First-principles data

GdLaRu4Si4 (Cmmm), +1% biaxial strain in the (010) plane by DFT-PBEsol -> longest Ru bond length in the first coordination shell 2.384 Å, strain perpendicular to the (010) plane -0.835 %
IrRu₃ (Imm2), (100) in-plane biaxial strain of +0.8% by DFT-PBEsol -> longest Ru bond length in the first coordination shell 2.715 Å, strain perpendicular to the (100) plane -0.479 %
RhRu (C2), (010) in-plane biaxial strain of +0.5% by DFT-r2SCAN -> longest Ru bond length in the first coordination shell 2.728 Å, strain perpendicular to the (010) plane -0.337 %
Mo2Ru5Co (Amm2), +1% biaxial strain in the (010) plane by DFT-PBE -> longest Ru bond length in the first coordination shell 2.806 Å, strain perpendicular to the (010) plane -0.689 %